Calculated properties

## SrMgAl₄ [P6/mmm]
vdW-DF-cx results
K0: 46 GPa

## LuZrTaO₆ [P4₂nm]
EV93 results
orientationally averaged effective hole mass (harmonic average): 2.980 mₑ

## ordered In₁.₅Al₀.₅Te₃ [R3]
DFT-LDA results
density of states within about 0.2 eV of the Fermi energy: 0.115 states/eV per atom

## ordered Ta₀.₅Nb₀.₅As₀.₂₅P₀.₇₅ [Pmm2]
MGGAC results
density of states within about 0.2 eV of the Fermi energy: 0.103 states/eV per atom

## SrMgCu₂Si₂ [P-3m1]
GGA-PBEsol results
density of states within about 0.2 eV of the Fermi energy: 0.397 states/eV per atom
Hill-averaged shear modulus GH: 52.93 GPa
Young's modulus (Voigt–Reuss–Hill average): 129.3 GPa
elastic constant C11: 183.8 GPa
elastic constant C12: 46.27 GPa
elastic constant C13: 35.77 GPa

## scheelite-type CaMoO₄, -2% biaxial strain in the (001) plane
r²SCAN results
(001) out-of-plane strain: 1.616 %

## HfPt₂O₆ [P-31m]
DFT-LDA results
computed minimum direct band gap: 1.554 eV

## Cs4Si2AsP3 [Cm]
GGA-PBEsol results
static dielectric constant: 10.6

## Ta6Te3S [Amm2]
SevenNet-l3i5 (machine-learned potential) results
remark: doubtful: it includes the strain energy of another functional's geometry
alloy formation enthalpy from the I4/mmm parent compounds Ta₃Te₂ and Ta₃S₂: -2.834 meV/atom

## Na₂HgBr₂I₂ [P1]
PET-OMat-S (machine-learned potential) results
atomic volume: 42.8 Å³ per atom

## CsPbGaCl₆ [P312]
GGA-PBEsol results
atomic volume: 34.3 Å³ per atom

## Zr₂Si₃ [Fdd2]
TM results
density of states within about 0.2 eV of the Fermi energy: 0.519 states/eV per atom